| formula | space group | theory | result |
|---|---|---|---|
| BeCu2GeTe4 | I-4 | PET-OMat-S (machine-learned potential) | c44 34.15 GPa; Voigt-Reuss-Hill Poisson ratio ν_VRH 0.288; polycrystalline longitudinal elastic wave velocity v_l 3.857 km/s; aggregate shear-wave velocity V_S 2.104 km/s; Debye temperature derived from elastic moduli 235.4 K |
| GaAlPSb | R3m | PET-MAD-S 1.6 (machine-learned potential) | c44 31.64 GPa; Voigt-Reuss-Hill Poisson ratio ν_VRH 0.264; Vickers hardness (empirical model) 5.397 GPa; polycrystalline longitudinal elastic wave velocity v_l 5.130 km/s; aggregate shear-wave velocity V_S 2.907 km/s; Debye temperature derived from elastic moduli 331.4 K |
| rhombohedral Al3InSc4N8 | R3m, No. 160 | PET-MAD-S 1.6 (machine-learned potential) | c44 151.7 GPa; Voigt-Reuss-Hill Poisson ratio ν_VRH 0.214; polycrystalline longitudinal elastic wave velocity v_l 9.371 km/s; aggregate shear-wave velocity V_S 5.655 km/s; Debye temperature derived from elastic moduli 855.9 K |
| rhombohedral InLaS2 | R3m, No. 160 | PET-OMAD-S (machine-learned potential) | c44 13.64 GPa; Voigt-Reuss-Hill Poisson ratio ν_VRH 0.376; polycrystalline longitudinal elastic wave velocity v_l 3.392 km/s; aggregate shear-wave velocity V_S 1.513 km/s; Debye temperature derived from elastic moduli 168.9 K |